Simulation summary

compound	space group	functional	remark	result	experiment
VNbO4	Cmmm, orthorhombic	DFT-PBEsol	-	density 5.323 g/cm³; mean distance to the nearest neighbour 1.979 Å; lattice constant a 6.571 Å; lattice constant b 6.661 Å; lattice constant c 2.962 Å; shortest distance from V to another atom 1.970 Å	-
tin(IV) oxide	C2221, orthorhombic	DFT-PBEsol	without LO-TO splitting	highest zone-center phonon 908 cm⁻¹	SnO2 (rutile, P42/mnm): highest zone-centre phonon 776 cm⁻¹ (single crystal, B2g, Raman)